DFT results

rock-salt GeC (Fm-3m) by GFN1-xTB (tight binding) → bulk modulus B 171 GPa
monoclinic ordered Hf0.5Ti0.5MoO4 (P2/m, #10) by SCAN (remark: doubtful: it includes the strain energy of another functional's geometry) → formation enthalpy -2.8 eV/atom
trigonal ordered Cd0.5Zn0.5S (P3m1, #156) by DFT-PBE → average volume per atom 23 Å3/atom
monoclinic molybdenum diarsenide (MoAs2) (C2/m, #12), (100) slab, slab thickness = 7.9 Å by DFT-r2SCAN → surface energy 1.2 J/m^2